Calculated properties

harmonic transition-state theory on optB88-vdW//rev-vdW-DF2 predicts that the dissociation of adsorbed CH$_{3}$CNCH$_{3}$ into adsorbed CH$_{3}$N and CH$_{3}$C on the Al-terminated NiAl(100) surface (remark: the same calculation in rev-vdW-DF2 missed its lab check on barriers) has a log10 of the rate constant of the forward reaction in s⁻¹ at 200 °C of 5.6, a log10 of the rate constant of the forward reaction in s⁻¹ at 300 °C of 7.1, a log10 of the rate constant of the forward reaction in s⁻¹ at 400 °C of 8.1 and a lg(k$_{rev}$/s⁻¹) at 300 °C, site-normalised, unit coverages of 4.5. DFT-HSE06 predicts that As on Si's site next to interstitial N in diamond cubic Si in Fd-3m (net spin 1 μB at charge +1 and 0 μB at charge 0) (remark: one charge is never the lowest (negative U); such barriers missed their lab check, and real ones can be far lower) has a classical hole capture barrier at charge 0 from the configuration coordinate diagram of 0.05 eV. G0W0@ωB97X-D3(BJ)//ωB97X-D3(BJ) predicts that gaseous IrF3Cl (name: chlorotrifluoroiridium) (remark: not checked against measurements) has a binding energy of occupied level 19, counted from the highest, with levels of like energy grouped of 17.8 eV, a binding energy of occupied level 20, counted from the highest, with levels of like energy grouped of 18.5 eV, a binding energy of occupied level 21, counted from the highest, with levels of like energy grouped of 18.6 eV, a binding energy of occupied level 22, counted from the highest, with levels of like energy grouped of 19.1 eV, a binding energy of occupied level 23, counted from the highest, with levels of like energy grouped of 26.4 eV and a binding energy of occupied level 24, counted from the highest, with levels of like energy grouped of 36.4 eV. PBEsol ΔSCF on r²SCAN+rVV10 geometries gives an O atom (in C5HF6O2; bonded to C, and to 3 Ta of the surface; one of 2 alike) of reacted hexafluoroacetylacetone (enol) (split into C5HF6O2 (on Ta) and H (on Ta)) on bare θ-TaN(0001), ending in Ta (coverage 1.12 per nm²) (remark: not checked against measurements; the surface is metastable, as it has a lower form; other products may be lower) a core-level O 1s binding-energy shift (relative to O bonded to C in gaseous Hhfac, after adding the adsorbate-free surface's work function) of -1.00 eV. r²SCAN with a full core hole gives an O atom (neighbours Ga at 1.86 Å (which has 4 O), Ga at 1.96 Å (3 O), In at 2.14 Å (6 O); 2.28 Å from the defect) at an O vacancy (charge 0; the missing O was bonded to 3 Ga; nearest metals Ga at 1.2 Å, Ga at 1.7 Å, Ga at 3.0 Å, Zn at 3.1 Å and Ga at 3.5 Å) in amorphous In-Ga-Zn-O (In:Ga:Zn = 1:4:1) (1 eV broadening, energy scale calibrated to ZnO's measured peak) (remark: not checked against measurements; a learned potential made the glass) a σ$_{peak}$ (O K-edge absorption, 1st of 3 peaks) of 1.36 Mb, a σ$_{peak}$ (O K-edge, 2nd of 3 peaks) of 0.75 Mb and an oxygen K-edge X-ray absorption cross section at peak 3 of 3 of 0.46 Mb. DD-PBE0 on HSE06 geometries gives substitutional bromine on the oxygen site (BrO) in bixbyite indium oxide (charge +2, spin 1/2, about C1 symmetry, nucleus: In with 6 O at 2.11 to 2.27 Å, 2.27 Å from the atom with the most spin) (remark: the isotropic part lacks core polarization) an indium-115 isotropic HFC constant of -65.7 MHz and an axial component of the ¹¹⁵In hyperfine tensor, (A∥ − a$_{iso}$)/2 of -2.13 MHz. DD-PBE0 on HSE06 geometries gives F on O's site next to Zr on Si's site in α-quartz SiO2 in P3221 (charge 0, spin 1/2, about C1 symmetry, nucleus: Zr with 3 O at 1.92 to 1.95 Å and 1 F at 2.24 Å, part of the defect and with the most spin) (remark: hardly checked against measurements for such a metal; this charge is never the stable one; the orbital term is left out, and may be large; the isotropic part lacks core polarization) a b(⁹¹Zr) (axial hf coupling, A∥ = a + 2b) of -14.8 MHz. RPBE//rev-vdW-DF2 predicts that adsorbed SiH$_{2}$Cl$_{2}$ on the silicon-terminated (111) surface of NiSi$_{2}$ already bearing 5.2 CH$_{2}$CHCH$_{2}$ per square nanometer (1.15 nm² cell) (remark: the same calculation in rev-vdW-DF2 missed its lab check on clean surfaces; the surface itself rearranges; the layer has a lower arrangement that the search missed; the search may have missed a lower arrangement of the layer) has an adsorption energy E$_{ads}$ (negative = bound) of 0.17 eV and a change in E$_{ads}$ with respect to the pristine surface (positive = less strongly bound) of -0.02 eV. LAK on r²SCAN geometries predicts that an O atom (bonded to 1 In and 2 Ga; 2.93 Å from the defect) at interstitial H (charge -1; as a hydroxyl; nearest metals In at 2.4 Å, In at 2.5 Å, In at 2.5 Å, In at 2.6 Å and Ga at 3.0 Å) in amorphous In-Ga-O with In:Ga = 2:1 (remark: such values missed their lab check; a learned potential made the glass; metals trap two of the electrons, and in HSE06 such forms are almost never as stable as charge +1; includes a lasting rearrangement of the glass; the sign means little, as η is near 1) has a ¹⁷O quadrupolar coupling constant C_Q of -3.58 MHz. LAK on r²SCAN geometries predicts that an O atom (bonded to 2 In and 1 Zn; 3.86 Å from the defect) at interstitial H (charge +1; as a hydroxyl; nearest metals Zn at 2.2 Å, Zn at 2.4 Å, Zn at 2.4 Å, Zn at 2.5 Å and Zn at 3.2 Å) in amorphous In-Ga-Zn oxide (In:Ga:Zn = 2:1:3) (remark: such values missed their lab check; a learned potential made the glass; includes a lasting rearrangement of the glass) has a ¹⁷O quadrupolar coupling constant C_Q of -1.89 MHz. DFT-r2SCAN gives an O atom (bonded to 1 Ga and 3 Zn; 2.82 Å from the defect) at an O vacancy (charge 0; the missing O was bonded to 2 Ga and 1 Zn; nearest metals Zn at 1.5 Å, Ga at 1.6 Å, Ga at 2.5 Å, Zn at 3.0 Å and Ga at 3.3 Å) in amorphous Ga-Zn oxide (Ga:Zn = 1:1) (remark: such values missed their lab check; a learned potential made the glass; the sign means little, as η is near 1) a ¹⁷O quadrupolar coupling constant C_Q of -1.31 MHz and a quadrupole asymmetry parameter η of 0.98. r²SCAN with semicore states predicts that an O atom (bonded to 3 Ga at 1.86 to 1.92 Å) (the lower in coupling of 2 such) in Ga$_{2}$O$_{3}$ with an amorphous structure (defect-free, quenched sample 7) (remark: such values missed their lab check; a learned potential made the glass) has a ¹⁷O quadrupolar coupling constant C_Q of 6.48 MHz. DFT-r2SCAN predicts that an In atom (bonded to 5 O; 2.80 Å from the defect) at interstitial H (charge +1; as a hydroxyl; nearest metals Ga at 2.7 Å, Ga at 2.7 Å, In at 2.8 Å, In at 2.8 Å and In at 3.0 Å) in amorphous In-Ga-Zn-O (In:Ga:Zn = 4:1:1) (remark: not checked against measurements; a learned potential made the glass; without the cell's charged background, about 0.2 eV higher per unit of positive charge; with the core hole its sign may differ) has a ΔE$_{B}$(In 1s, initial state) with respect to the pristine-film In average of -0.24 eV and an initial-state chemical shift of the In 1s XPS binding energy from the same atom's defect-free value of -0.33 eV. r²SCAN+rVV10 predicts that polar orthorhombic (Pca21) HfO2 with Ti on 12.5% of the cation sites ((001) film at 0% biaxial strain, one quasi-random Hf28Ti4O64 cell, uniform polarization reversal with the polar and spacer layers swapping roles) (remark: this method missed its lab check; real films switch at far lower fields) has an intrinsic E$_{c}$ from the steepest slope of the path (forward) of 19.3 MV/cm and a backward-switching intrinsic E$_{c}$, from the steepest gradient of the energy–polarization path of 20.7 MV/cm. DFT-HSE06 predicts that Al on Zr's site next to Si on Zr's site in monoclinic ZrO2 in P21/c (charge 0, spin 1/2, about C1 symmetry, nucleus: O with 1 Si at 1.64 Å, 1 Al at 2.00 Å and 1 Zr at 2.23 Å, 4.25 Å from the atom with the most spin) (remark: a lower, rearranged state exists) has an isotropic hyperfine interaction with the oxygen-17 nucleus of -3.29 MHz, an A$_{dip}$(¹⁷O) (A∥ = A$_{iso}$ + 2A_dip) of -3.93 MHz, a ¹⁷O quadrupole coupling constant of 2.94 MHz, a η of 0.56, a net spin within the atom's Voronoi cell of 0.021 electrons and a N$_{s}$↑ − N$_{s}$↓ in the atom's PAW sphere of 0.001 electrons. r²SCAN+rVV10 gives wurtzite AlN with Zn on 8.33% of the cation sites and Ti on 8.33% of the cation sites ((0001) film at 0% biaxial strain, one quasi-random Al40Zn4Ti4N48 cell, uniform polarization reversal through the layered hexagonal structure) an anion switching displacement relative to the cations (mean) of 1.159 Å and a mean effective charge of an anion over its switching displacement of -2.99 e. DFT-r2SCAN predicts that Pt on Ti's site in tetragonal SrTiO3 in I4/mcm (net spin 0 μB at charge 0 and 1 μB at charge -1) (remark: one charge would lose its carrier to a band; depends on the cell's size; may include a distortion of the host itself; from an extrapolated curve; such barriers missed their lab check, and real ones can be far lower) has a height of the crossing point above the initial-state minimum in the configuration coordinate diagram, electron capture at q = 0 of 0.51 eV, a ΔE$_{b}$ for e⁻ capture (Marcus), initial charge state 0 of 0.50 eV and a hole capture barrier from Marcus theory (initial charge state -1) of 0.50 eV. a mean-field microkinetic model on rev-vdW-DF2 (worse than guessing on published processes) predicts that CoSi-on-CoSi(100) thermal ALD (Co/Si-terminated starting surface, CoCl$_{2}$ pulse then SiH$_{3}$CH$_{3}$ pulse) (doses: 10 Pa for 2 s then 100 Pa for 10 s, with 5 s purges) (remark: this model missed its lab check; growth may be false or begin too cold, as the functionals may put it too far downhill; growth from the precursor alone may be false; some by-products' volatility is assumed; saturation is unsure, as dense layers rebuild the surface; self-limited growth, off the film's composition, with solid C favoured; not yet steady; growth may be false, as a reactant would probably just condense) has a net growth per cycle (GPC) of Co at 200 °C of 0.29 atoms/nm² and a net growth per cycle (GPC) of Si at 200 °C of 0.59 atoms/nm². rev-vdW-DF2 gives HCHO on the Al/Ru-terminated (110) surface of RuAl (remark: this method missed its lab check on binding energies) a ΔG of adsorption at 200 °C and a pressure of 10 Pa, harmonic adsorbate model of -0.46 eV, a ΔG of adsorption at 300 °C and a pressure of 10 Pa, harmonic adsorbate model of -0.19 eV and a ΔG of adsorption at 400 °C and a pressure of 10 Pa, harmonic adsorbate model of 0.07 eV. r²SCAN+rVV10 on r²SCAN geometries predicts that an added Zn atom in a-La$_{2}$Si$_{2}$O$_{7}$ (mean over cells' lowest sites) (remark: not checked against measurements; a learned potential made the glass) has an ε(2+/0) − E$_{v}$ of 3.55 eV. HISS predicts that a C dangling bond (backed by three Si, a C adatom over a second-layer C) near the interface of SiO2 on the polar faces of 4H-SiC (0.5 Å into the amorphous SiO2 from interface 1, the Si face, (0001), of 4H-SiC against SiO2, total charge +1, reaction: among the atoms of C-H + H in a bond of the channel, a step that breaks C-H, Si-C and Si-H and forms C-Si and C-H) (remark: one path at one site in one model; a more direct path may be much lower; the same calculation in HSE06 missed its lab check) has a relative energy of the transition state, referenced to the neutral dangling bond, gas-phase H$_{2}$ and a 4H-SiC VBM hole of -1.20 eV. rev-vdW-DF2 gives the reaction Hacac* → acac* + H* on Ni/Si-terminated NiSi(010) (axes b < a < c) (Hacac: acetylacetone (enol), acac: acetylacetonate) an O-H separation at the saddle point for the dissociating bond of 1.42 Å, a transition-state imaginary-mode wavenumber with immobile slab atoms, sign dropped of 702 cm-1, a total net Bader charge of the adsorbed species in the TS geometry of -1.87 e and a ZPE correction to the forward barrier of -0.19 eV. DFT-HSE06 predicts that Y on In's site next to a vacancy of In in zinc-blende InP in F-43m (in the lowest form on its migration path) (remark: a rival form or path lies close; the same calculation in r2SCAN missed its lab check) has a lowest principal value of the force dipole tensor at defect charge q = -3, Fermi level at the top of the valence band (positive when it dilates the crystal) of -5.2 eV, a middle principal elastic dipole moment at charge -3, Fermi level at VBM (sign convention: positive expands the crystal) of -3.2 eV and a largest eigenvalue of the defect force-dipole tensor at charge -3, with the Fermi level at the valence band edge (positive when the defect expands the lattice) of -3.0 eV. r²SCAN+rVV10//rev-vdW-DF2 predicts that the reaction Ni(dmap)2(g) + Si2H6(g) → Ni(s) + 2 SiH3OCH(CH2N(CH3)2)(CH3)(g) (dmap: 1-dimethylamino-2-propoxide) (remark: this method missed its lab check, putting depositions too far uphill) has an electronic contribution to the reaction energy of -2.22 eV, a reaction Gibbs energy at 200 °C with all gaseous species at partial pressures of 1 bar of -2.38 eV, a reaction Gibbs energy at 300 °C with all gaseous species at partial pressures of 1 bar of -2.42 eV and a reaction Gibbs energy at 400 °C with all gaseous species at partial pressures of 1 bar of -2.46 eV.